Computed values

optB88-vdW//rev-vdW-DF2 run on the reaction cyclo[C(CH)CHCHCHCH]* → cyclo[C(C)CHCHCHCH]* + H* on Si-terminated HfSi(210) (axes b < c < a) (remark: the same calculation in rev-vdW-DF2 missed its lab check) finished: forward activation barrier from the adsorbed reactant = 0.83 eV
HSE06 on r2SCAN geometries run on bulk AlAs (F-43m) in which 3.12% of the arsenic sites are occupied by selenium (impurity density 6.8×10²⁰ cm⁻³), periodically doped with neutral impurities, r2SCAN cell parameters from before doping, excluding SOC (remark: this method missed its lab check) finished: Fermi energy measured from the top of the valence band = 2.408 eV, m*_e,opt = 0.394 mₑ, unscreened free-carrier plasma energy = 1.55 eV
HSE run on 1T-HfS2 [P-3m1], interstitial Mn finished: nearest-neighbour Mn–S distance, charge state +2 = 2.55 Å, nearest-neighbour Mn–S distance, charge state +1 = 2.54 Å
r2SCAN+rVV10 run on EtOH adsorbed on GaN(10-10), with one NH2 on each top Ga and one H on each top N, associative (non-dissociative) adsorption at 1.01 nm⁻² finished: slab deformation energy = 0.20 eV, E_def(adsorbate) = 0.08 eV, interaction energy (E_int) of the distorted fragments, adsorbate and surface = -1.00 eV, non-local van der Waals contribution to the adsorption energy = -0.22 eV
r²SCAN run on amorphous In-Ga-Zn oxide (In:Ga:Zn = 3:2:1), O atom (bonded to 2 In, 1 Ga and 1 Zn; 3.35 Å from the defect) at interstitial H (charge +1; as a hydroxyl; nearest metals In at 2.6 Å, In at 2.6 Å, Ga at 2.6 Å, Ga at 2.7 Å and In at 3.0 Å) (remark: not checked against measurements; a learned potential made the glass; without the cell's charged background, about 0.2 eV higher per unit of positive charge; with the core hole its sign may differ) finished: initial-state ΔBE(O 1s) vs. the O mean in the defect-free film = 0.21 eV, initial-state O 1s core-level binding energy shift relative to the same atom in the defect-free structure = 0.09 eV
r²SCAN run on amorphous Ga-Zn mixed oxide with a molar Ga-to-Zn ratio of 1:1, Ga atom (bonded to 4 O; 3.97 Å from the defect) at interstitial H (charge +1; as a hydroxyl; nearest metals Ga at 2.4 Å, Zn at 2.7 Å, Ga at 2.8 Å, Zn at 2.8 Å and Ga at 3.4 Å) (remark: not checked against measurements; a learned potential made the glass; without the cell's charged background, about 0.2 eV higher per unit of positive charge; with the core hole its sign may differ) finished: initial-state ΔBE(Ga 1s) vs. the Ga mean in the defect-free film = 0.22 eV, initial-state Ga 1s core-level binding energy shift relative to the same atom in the defect-free structure = 0.00 eV
r2SCAN+rVV10 run on short-circuited TiN(111)/ZrO2(001)/TiN(111) capacitor with a polar Pca2_1 film and Ti-terminated electrodes, 8 cation planes thick, rock-salt TiN strained to fit the film, abrupt single-domain model, polarization counted from cubic fluorite, polarized from bottom to top, with one O moved from the film's outermost layer into the electrode at the bottom interface, one per 80 Å², neutral cell, planes counted from the interface that the polarization points away from (remark: not checked against measurements; an electrode reconstructed; the defect may be spread over several sites) finished: g(E_F) for cation layer 7 = 0.091 per eV per cation, g(E_F) for cation layer 8 = 0.34 per eV per cation
HISS run on low quartz (SiO2), C–vacancy complex (C_O–Va_O), spin-polarized, total moment 0 μB at charge state +2 and 1 μB at charge state +1 (remark: an unsure charge correction; such values missed their lab check) finished: vertical photoluminescence energy for electron capture at charge +2 = 5.92 eV, vertical excitation energy from the defect level to the CBM, initial charge state +1 = 8.53 eV, E_em for hole capture at q = +1 (vertical, if radiative) = 0.44 eV, vertical photoionization energy for hole emission from charge state +2 = 3.05 eV
r²SCAN run on amorphous In-Zn mixed oxide with a molar In-to-Zn ratio of 1:1, Zn atom (bonded to 4 O; 3.09 Å from the defect) at an O vacancy holding one H (charge -1; as H on metal; the missing O was bonded to 1 In and 2 Zn; nearest metals Zn at 1.7 Å, In at 1.9 Å, Zn at 2.0 Å, Zn at 3.1 Å and Zn at 3.4 Å) (remark: not checked against measurements; a learned potential made the glass; it may ionize in a larger cell; metals trap two of the electrons, and in HSE06 such forms are almost never as stable as charge +1; without the cell's charged background, about 0.2 eV higher per unit of positive charge; with the core hole its sign may differ) finished: initial-state ΔBE(Zn 1s) vs. the Zn mean in the defect-free film = 0.05 eV, initial-state Zn 1s core-level binding energy shift relative to the same atom in the defect-free structure = 0.02 eV
r2SCAN+rVV10 run on interstitial hydrogen close to the interface of a-SiO2 on 1L MoS2, 0.4 Å into the monolayer MoS2 from interface 1, bonded to 1 O at charge +1, bonded to 1 H at charge -1, Fermi level at the VBM of monolayer MoS2, against H2 molecules (remark: one site in one model; not checked against measurements) finished: defect formation energy in charge state 0 = 1.58 eV
RPBE + harmonic transition-state theory on rescaled r2SCAN geometries and vibrations run on an extra O atom in amorphous Ta50C25N25, mean over cells, no tunneling (remark: not checked against measurements; a saddle's energy may be too low, if the glass itself settled; a most stable site has a host atom moved to another place, and a lower one may have been missed; mostly host atoms move at a saddle, so the prefactor is poor; for H in metallic glasses such barriers are mostly above the measured ones; a learned potential made the glass; may be off by several orders of magnitude) finished: log₁₀(D/m² s⁻¹) at 25 °C = -46.8, log₁₀(D/m² s⁻¹) at 100 °C = -38.7, log₁₀(D/m² s⁻¹) at 400 °C = -24.4
r2SCAN+rVV10 run on Ge(110) with adsorbed H covering the rest of the surface, band of the Ge-H stretch of GeH bonded to three Ge (2 modes per cell) at the reacting site after the step SiH4(g) → SiH3* + H* (at two bonded surface atoms (bare Ge and bare Ge)), supercell cross-section 1.4 nm² (remark: not checked against measurements; the product may have lower forms) finished: IR intensity per cell from the dynamic dipole normal to the surface = 25 km/mol